DFT results

* marcasite-type FeSe2 (Pnnm), +2% biaxial strain in the (010) plane: r²SCAN (remark: without LO-TO splitting) highest Γ-point phonon frequency 308 1/cm
* Ta2SiP (P4mm): GGA-PBEsol wavenumber of the lowest-lying optical phonon at the Brillouin zone centre (negative if imaginary) 101.8 1/cm, phonon-induced electrical resistivity parallel to the basal plane at 300 K 20.39 μΩ-cm, electron-phonon coupling strength λ 0.479, mean free path of electrons at 300 K 5.682 nm
* CuZnBa4O6 (C2/m, monoclinic): GGA-PBEsol E_form -2.11 eV per atom
* MgBa4Te5 (I4/mmm, tetragonal): HSE (remark: without LO-TO splitting) highest Γ-point phonon frequency 192 1/cm